| compound | symmetry | case | theory | remark | result |
|---|---|---|---|---|---|
| Tl₅BiSe₄ (100) surface | C2/m, no. 12 | 8.4 Å thick film | HSE06 | - | E_vac − E_CBM 3.41 eV |
| La₄AgAl (110) surface | P4/mmm, no. 123 | 10.9 Å thick film | HSE06 | doubtful: it includes the strain energy of another functional's geometry | specific surface energy 0.72 J/m² |
| TiMo₃Ga₂C₂ (11-20) surface | P3m1, no. 156 | 4.5 Å thick film | LDA | doubtful: it includes the strain energy of another functional's geometry | specific surface energy 2.82 J/m² |
| AcFBrI | R3m, no. 160 | sheet, N = 3 layers | r2SCAN+D3(BJ)+SOC | - | conduction-band effective mass 0.57 m_e |
| ScIn₃Bi₂O₄ | Amm2, no. 38 | - | r²SCAN | - | mass per unit volume 7.679 g/cc; avg. NN distance rNN 2.367 Å; cell length a 5.302 Å; unit-cell edge length b 5.308 Å; cell parameter along the c axis 13.39 Å; mean nearest-neighbour (NN) distance of scandium for a coordination number of 4 2.044 Å |
| Cr2SbTe6 | P-31m | (11-20) surface, 14.0 Å film | GGA-PBEsol | not the ground state | specific surface energy 0.52 J/m² |
| ordered In₀.₇₅Ga₀.₂₅P₀.₅Sb₀.₅ | Pm, no. 6 | neutral V_Sb defect (next to 1 Ga and 3 In), 32-atom supercell, elemental reference states | mBEEF | doubtful: it includes the strain energy of another functional's geometry | defect formation enthalpy ΔHf 1.13 eV |
| PdSnS₄ | P2/m, no. 10 | - | r2SCAN+D3(BJ) | - | calculated largest energy gap near the Fermi level 0.466 eV; calculated gap between the highest occupied and lowest unoccupied levels 0.466 eV |